Computed values

At the r²SCAN level, interstitial K in zinc-blende InP (F-43m) (in the lowest form on its migration path) (remark: this method missed its lab check) shows a triply degenerate eigenvalue of the elastic dipole tensor (q = +1, EF = Ev, > 0 for dilatation of the crystal) of 11.4 eV.